Computed values

Within DFT (r2SCAN), rhombohedral La₃Rh₇Ge₂ in R3̄m is found to have a mean Bader basin volume (La) of 20.4 Å³, a mean Bader basin volume (Rh) of 18.6 Å³ and a mean Bader basin volume (Ge) of 13.5 Å³. Within DFT (r2SCAN), tetragonal Cs₂KPdF₆ in I4/mmm is found to have a mean Bader basin volume (Cs) of 34.4 Å³, a mean Bader basin volume (K) of 17.7 Å³, a mean Bader basin volume (Pd) of 12.1 Å³ and a mean Bader basin volume (F) of 15.4 Å³. Within r2SCAN+rVV10, monoclinic Tl₂USnSe₄ in P2/m is found to have a mean Bader basin volume (Tl) of 31.2 Å³, a mean Bader basin volume (U) of 21.4 Å³, a mean Bader basin volume (Sn) of 23.5 Å³ and a mean Bader basin volume (Se) of 32.3 Å³. orthorhombic Mg₆GaSi in Amm2 was studied in DFT (r2SCAN), where its mean Bader basin volume (Mg) equals 12.2 Å³, its mean Bader basin volume (Ga) equals 44.1 Å³ and its mean Bader basin volume (Si) equals 44.7 Å³. Within DFT (r2SCAN), CrS2 in Fd-3m is found to have a mean Bader basin volume (Cr) of 9.1 Å³ and a mean Bader basin volume (S) of 22.8 Å³. Within r2SCAN+U, tetragonal Rb₄LiNp₃O₁₂ in I4/mmm is found to have a mean Bader basin volume (Rb) of 22.7 Å³, a mean Bader basin volume (Li) of 4.3 Å³, a mean Bader basin volume (Np) of 13.7 Å³ and a mean Bader basin volume (O) of 15.3 Å³. Within DFT (r2SCAN), monoclinic La₆CoIrAu₂ in P2₁/c is found to have a mean Bader basin volume (La) of 27.2 Å³, a mean Bader basin volume (Co) of 25.7 Å³, a mean Bader basin volume (Ir) of 33.4 Å³ and a mean Bader basin volume (Au) of 38.8 Å³. Within DFT (r2SCAN), InB4O7 in Pmn21 is found to have a mean Bader basin volume (In) of 16.9 Å³, a mean Bader basin volume (B) of 1.2 Å³ and a mean Bader basin volume (O) of 11.4 Å³.